First-principles data

Calculations on CrFe4Cu (F-43m) with r2SCAN yield a lowest zone-centre optic mode frequency (negative when imaginary) of 27.54 cm-1.

With r2SCAN+D3(BJ), we obtain for ordered Cs₁.₅Rb₀.₅CuAs (#6) a hole effective mass (harmonic mean over directions) of 1.156 m₀.

Calculations on ordered Rb₀.₅Li₀.₅Br (#71) (ε_[100] = +1.5%, uniaxial) with MACE-MPA-0 (machine-learned potential) yield an E_strained − E_unstrained of 0.514 meV/atom and an axial stress under uniaxial loading (tensile positive) of 0.328 GPa.

Calculations on ordered Ba₀.₅Sr₀.₅Mg₂AuAg (#38) with rVV10 yield a ΔH_f of -0.5 eV/atom.

Calculations on PtSnSeS₂ (#12) with r2SCAN+rVV10 yield a density of 6.169 g/cm³, an average nearest-neighbour interatomic distance of 2.388 Å, a cell length a of 15.10 Å, a cell length b of 3.640 Å, a length of lattice vector c of 9.597 Å and a lattice angle β of the conventional cell of 111.1 deg.

With PBEsol, we obtain for Ba2BiI (R-3m) a compression modulus of 21 GPa.

With PBEsol, we obtain for TaTi₃ (#139) (remark: doubtful) a phonon contribution to the basal-plane electrical resistivity at 300 K of 76.30 μΩ·cm, a phonon-limited electrical resistivity ρ_c at 300 K of 53.77 μΩ·cm, an e-ph coupling constant of 1.784 and a 300 K electron mean free path of 1.051 nm.

With r2SCAN, we obtain for V2In (I4/mmm) (-1.5% uniaxial strain along [001]) a mean atomic volume of 16 Å3/atom.

Calculations on Mg₂BeS₃ (#9) (+4.5% shear deformation between [010] and [001]) with PET-OMat-S+D3(BJ) (machine-learned potential) yield an E_strained − E_unstrained of 4.245 meV/atom and a shear stress component of 1.578 GPa.

Calculations on Zr₆NiGa₂ (#189) (P = 4 GPa) with PBEsol yield a density of states within about 0.2 eV of the Fermi energy of 1.061 states/eV per atom.

With PBEsol, we obtain for CdHe2SnF6 (Fm-3m) a compression modulus of 73 GPa.

With r2SCAN, we obtain for MgHg₂STe₂ (#156) (remark: without LO-TO splitting) a highest optical phonon frequency at Γ of 250 cm-1.

Calculations on Mg₃GeTe₄ (#121) with r2SCAN yield a ΔH_f of -0.7 eV/atom.

Calculations on ordered In₀.₄Ga₀.₆P₀.₄As₀.₆ (#44) (under biaxial strain of -1% in the (001) plane) with optB88-vdW yield an E_strained − E_unstrained of 1.468 meV/atom and a mean in-plane normal stress in the tension-positive convention of -0.940 GPa.

With GFN1-xTB (tight binding), we obtain for InAlP2 (P-4m2) (-3% biaxial strain in the (100) plane) an E_strained − E_unstrained of 15.97 meV/atom and a mean in-plane normal stress in the tension-positive convention of -3.583 GPa.

With PBEsol, we obtain for ordered AlP₀.₂₅As₀.₂₅Sb₀.₅ (#115) an electron effective mass m* of 0.17 m₀.

Calculations on CsScGeBr₆ (#149) (+4.5% shear deformation between [112̄0] and [0001]) with r2SCAN yield a lowest zone-centre optic mode frequency (negative when imaginary) of 20.62 cm-1, a mean high-frequency relative permittivity of 3.358 and a directionally averaged long-wavelength refractive index of 1.833.

Calculations on ZrPt₂Ge₃ (#6) with r2SCAN+SOC (remark: doubtful: it includes the strain energy of another functional's geometry) yield a ΔH_f of -0.4 eV/atom.

Calculations on Fr₂NbSeCl₅ (#107) (+3% uniaxial deformation along [001], cell otherwise fixed) with PBEsol yield a lowest zone-centre optic mode frequency (negative when imaginary) of 30.11 cm-1, a mean high-frequency relative permittivity of 3.508, a directionally averaged long-wavelength refractive index of 1.873 and a birefringence (n_e − n_o) of 0.086.

Calculations on ordered Ag₂ZnIn₀.₅Ga₀.₅ (#65) with r2SCAN yield a density of 9.101 g/cm³, an average nearest-neighbour interatomic distance of 2.862 Å, a cell length a of 5.818 Å, a cell length b of 7.969 Å, a length of lattice vector c of 5.877 Å and an average distance from In to its 12 nearest neighbors of 2.901 Å.

Calculations on YIn₄As₅ (#119) with PET-OMat-S (machine-learned potential) yield a compression modulus of 48 GPa.

With HSE06, we obtain for Nb₅Ga (#10) (ε_[100] = -0.75%, uniaxial) a calculated VBM–CBM gap of 0.0 eV.

Calculations on ordered Zn₀.₂₅Cd₀.₇₅S₀.₂₅Se₀.₅Te₀.₂₅ (#8) (+3% uniaxial deformation along [010], cell otherwise fixed) with r2SCAN (remark: without LO-TO splitting) yield a highest optical phonon frequency at Γ of 256 cm-1.

Calculations on CsRbAu2Cl2F4 (Cm) with HSEsol yield a calculated direct band gap of 2.664 eV.

With LDA, we obtain for rhombohedral Sb (R-3m) (+0.5% biaxial strain in the (11-20) plane) a lowest zone-centre optic mode frequency (negative when imaginary) of 102.1 cm-1.

Calculations on BeHg₃S₄ (#215) with mTASK yield a calculated direct band gap of 1.700 eV.

Calculations on In₆PAs₅ (#115) with PBEsol yield a modulus of rigidity (Hill average) of 26.89 GPa, an aggregate Young's modulus Y (VRH) of 69.77 GPa, an elastic tensor component C11 of 98.84 GPa, an elastic tensor component C12 of 27.80 GPa, an elastic tensor component C13 of 45.58 GPa and an elastic tensor component C33 of 80.34 GPa.

With CHGNet 0.3.0+D3(BJ) (machine-learned potential), we obtain for cubic CaSiO₃ perovskite (#221) a lowest zone-centre optic mode frequency (negative when imaginary) of 211.3 cm-1.

With MS2, we obtain for SrCa₂Zr₃N₆ (#12) a calculated VBM–CBM gap of 0.6 eV.

Calculations on CuGa₂AsS₂ (#119) with PBEsol (remark: doubtful: the gap is so narrow that the bands may be crossed or inverted) yield a calculated VBM–CBM gap of 0.0 eV.

With r2SCAN+D3(BJ), we obtain for TaS2 (R-3m) (-0.8% uniaxial strain along [1-100]) a calculated VBM–CBM gap of 0.0 eV.

Calculations on Pd5ZnP (P4/mmm) with PET-OMat-S (machine-learned potential) yield a lowest zone-centre optic mode frequency (negative when imaginary) of 74.18 cm-1.